r2SCAN+rVV10 run on α-cristobalite SiO2(101) with 4.9 single silanols per nm², band of the Hf-O stretch of O bonded to Ga and Hf (mixed with the Ga-O stretch of O bonded to Ga and Hf; one mode per cell) at the reacting site after the step Ga-O-H* + HfCl4 → Ga-O-HfCl3* + HCl (earlier: GaMe3 binds at O-H and loses Me as CH4, then H2O replaces the grafted group's Me with OH, releasing CH4 (twice)), 1.6 nm² cell (remark: the product may have lower forms) finished: avg. bond length (stretching bonds) = 1.885 Å, k∥ (Cartesian, interatomic, along the bond) = 26.4 eV/Å², share of the assigned vibration in the band = 43 %